Calculated properties

crystal  symmetry  theory  remark  mean electron mass [electron masses]
C7H5I2NO2  P-1  DFT-LDA  doubtful  8.03